formula	space group	case	functional	work function φ [eV]
monoclinic Ga₃PdSn(010) surface	P2₁/m	7.8 Å thick film	r²SCAN	4.29